First-principles data

GeSe in the amorphous state, reaction Ge-Ge + CH3OH → Ge-OCH3 + H-Ge of one molecule with one Ge-Ge bond, products, typical 2.47 Å Ge–Ge bond, attacked Ge bonded to 2 Se and 2 Ge, the Ge that leaves bonded to 2 Se and 2 Ge at 91°, 102° and 151° to the bond; r²SCAN+rVV10 (remark: a learned potential made the glass; other bonds change too); partial charge of the attacked germanium from Bader analysis 1.00 e; AIM charge on the departing germanium atom 0.85 e; Bader effective charge of the O atom originating from the molecule -1.17 e; Bader effective charge of the H atom that undergoes transfer -0.23 e
GeSe2 in the amorphous state, reaction Ge-Se + H2S → Ge-SH + H-Se of one molecule with one Ge-Se bond, prior to exposure to the molecule, single site chosen for low TS energy: bond length 2.4 Å, attacked Ge bound to 4 Se, leaving Se bound to 2 Ge at 81° to the bond; r²SCAN+rVV10 (remark: a learned potential made the glass); partial charge of the attacked germanium from Bader analysis 1.00 e; AIM charge on the departing selenium atom -0.53 e